{"formula": "hydroxylated α-cristobalite SiO2(101) (single silanols, 4.9 OH/nm²)", "case": "band of the Hf-C stretch of CH3 bonded to Hf (mixed with the torsion of OH bonded to Si; one mode per cell) at the reacting site after the step O-H* + HfCp2Me2 → O-Hf(C5H5)2Me* + CH4, simulation cell of 1.6 nm²", "xc": "r2SCAN+rVV10", "remark": "the product may have lower forms", "mean length of the stretching bonds [Å]": 2.264, "Cartesian force constant between the bond's two atoms (along the bond) [eV/Å²]": 8.1, "share of the named motion in the band [%]": 74}